Computed values

O-vacancy defect close to the Al$_{2}$O$_{3}$-on-GaAs(001) interface (GaAs termination: Ga), 0.1 Å into the amorphous Al2O3 from interface 1, the upper cation-terminated (001) face of GaAs against Al2O3, total charge 0, reaction: the O vacancy + H2 → 2 H on its cations / HISS (remark: one path at one site in one model; not checked against measurements) / forward activation energy: 0.22 eV / barrier height for the reverse reaction: 1.58 eV / energy difference between final and initial states, E$_{f}$ − E$_{i}$: -1.35 eV
O_3≡Si• defect near the SiO$_{2}$/Si(001) interface (model 2), 2.6 Å into the amorphous SiO2 from interface 1, total charge 0, reaction: Si-H + NH3 → Si-NH2 + H2 / RPBE (remark: one path at one site in one model; not checked against measurements) / forward activation energy: 2.39 eV / barrier height for the reverse reaction: 2.28 eV / energy difference between final and initial states, E$_{f}$ − E$_{i}$: 0.12 eV
a C dangling bond (backed by three C, a C on a Si site of the top layer) near the interface of SiO2 on the polar faces of 4H-SiC (model 4), 0.9 Å into the 4H-SiC from interface 1, the Si face, (0001), of 4H-SiC against SiO2, total charge +1, reaction: C-H + H on an anion → bare C + H2 / HISS (remark: one path at one site in one model; the reactants have a lower arrangement; the same calculation in HSE06 missed its lab check) / forward activation energy: 2.24 eV / energy difference between final and initial states, E$_{f}$ − E$_{i}$: 1.19 eV
Si dangling bond with three Si back-bonds in the near-interface region of Si(001) covered by Si$_{2}$N$_{2}$O, 1.0 Å into the Si from interface 2, total charge 0, reaction: Si-H + H′2 → Si-H′ + HH′ / r2SCAN (remark: one path at one site in one model; the same calculation in HSE06 missed its lab check) / forward activation energy: 1.86 eV / barrier height for the reverse reaction: 1.86 eV / energy difference between final and initial states, E$_{f}$ − E$_{i}$: 0.00 eV
defect-free O site near the all-amorphous interface of HfO$_{2}$ on InGaZn$_{4}$O$_{7}$, 3.7 Å into the amorphous HfO2 from interface 1, total charge +1, reaction: O-H → H on another O, sought towards the channel's middle / HSE06 (remark: one path at one site in one model; may include a change elsewhere in the stack; not checked against measurements) / forward activation energy: 0.66 eV / barrier height for the reverse reaction: 0.23 eV / energy difference between final and initial states, E$_{f}$ − E$_{i}$: 0.43 eV
regular O atom near the a-SiO$_{2}$/a-InGaZnO$_{4}$ interface (model 2), 1.2 Å into the amorphous InGaZnO4 from interface 1, total charge +1, reaction: O-H → H on another O, sought towards the channel's middle / HSE06 (remark: one path at one site in one model; not checked against measurements) / forward activation energy: 0.06 eV / barrier height for the reverse reaction: 0.06 eV / energy difference between final and initial states, E$_{f}$ − E$_{i}$: -0.01 eV
regular O atom near the interface of amorphous Al$_{2}$O$_{3}$ on bixbyite In$_{2}$O$_{3}$(001), 1.9 Å into the amorphous Al2O3 from interface 1, total charge +1, reaction: O-H → H on another O, sought towards the channel's middle / r2SCAN (remark: one path at one site in one model; the reactants have a lower arrangement; not checked against measurements) / forward activation energy: 0.21 eV
O vacancy near the amorphous Al$_{2}$O$_{3}$/β-Ga$_{2}$O$_{3}$($\bar{2}$01) interface, 1.1 Å into the β-Ga2O3 from interface 1, total charge +1, reaction: H in the O vacancy → the vacancy + H on a nearby anion / r2SCAN (remark: one path at one site in one model; not checked against measurements) / forward activation energy: 1.52 eV
Si dangling-bond defect with one Si-Ge and two Si-Si back bonds near the interface between nitrided SiO$_{2}$ and (110)-oriented Si$_{0.75}$Ge$_{0.25}$ epitaxially strained to Si, 0.9 Å into the Si0.75Ge0.25 from interface 2, total charge 0, reaction: Si• + H2 → Si-H + H / HSE06 (remark: one path at one site in one model; the released atom ends up bonded, not free; this method missed its lab check) / forward activation energy: 0.99 eV / barrier height for the reverse reaction: 0.69 eV / energy difference between final and initial states, E$_{f}$ − E$_{i}$: 0.30 eV
defect-free O site near the all-amorphous interface of HfO$_{2}$ on In$_{3}$GaZn$_{2}$O$_{8}$, 0.4 Å into the amorphous HfO2 from interface 1, total charge +1, reaction: O-H → H on another O, sought towards the channel's middle / HISS (remark: one path at one site in one model; the start is hardly a minimum; not checked against measurements) / forward activation energy: 0.01 eV / energy difference between final and initial states, E$_{f}$ − E$_{i}$: -0.42 eV
N dangling bond bonded to three Ga in the Al$_{2}$O$_{3}$/GaN(0001) interfacial region, 1.1 Å into the GaN from interface 2, the N face, (000-1), of GaN against Al2O3, total charge 0, reaction: among the atoms of N• + H2, a step that breaks N-H and forms N-H / HSE06 (remark: one path at one site in one model; a more direct path may be much lower; the dangling bond's spin starts on another atom; not checked against measurements) / forward activation energy: 0.60 eV / barrier height for the reverse reaction: 0.60 eV
a regular O atom near the interface of amorphous HfO2 on amorphous InGa3Zn2O8, 2.6 Å into the amorphous InGa3Zn2O8 from interface 2, total charge +1, reaction: O-H → H on another O, sought towards the channel's middle / r2SCAN (remark: one path at one site in one model; not checked against measurements) / forward activation energy: 0.52 eV / barrier height for the reverse reaction: 0.08 eV / energy difference between final and initial states, E$_{f}$ − E$_{i}$: 0.44 eV